Computed values

According to r2SCAN+rVV10, a free-standing (101) slab of tetragonal (P42/nmc) Hf0.5Zr0.5O2 with 3 cation layers (indexed on a 3.6 × 3.6 × 5.2 Å cell, Hf and Zr in alternate planes, in-plane lattice relaxed, with areas as cut, bare) (remark: not checked against measurements; the film left that phase as it relaxed, and what it became depends on the search; the k-mesh can miss a band edge) has an ionization energy averaged over both surfaces of 7.61 eV, an electron affinity averaged over both surfaces of 3.21 eV and a calculated E_gap (counting any surface states) of 4.4 eV. At the r2SCAN+rVV10 level, a free-standing (001) slab of polar orthorhombic (Pca21) HfO2 with 12 cation layers (polar along c, added OH⁻/H⁺ ion pairs at 1 per 26 Å² cell, anion on the positive face and cation on the negative) (remark: the same calculation in HSE06 missed its lab check; sensitive to the arrangement of H; the k-mesh can miss a band edge) shows a bulk-referenced IP on the positive side of the polarization of 7.15 eV and an ionization energy from the bulk VBM at the negative polar surface of 6.50 eV. At the one-shot HSE06 on r2SCAN+rVV10 orbitals and geometries level, a free-standing (001) slab of monoclinic (P21/c) ZrO2 with 2 cation layers (2 H2O(ads) per side per cell, cell area 27 Å²) (remark: this method missed its lab check; sensitive to the arrangement of H; the k-mesh can miss a band edge) shows a depth of the bulk valence band maximum below the average of the two surface vacuum levels of 7.12 eV.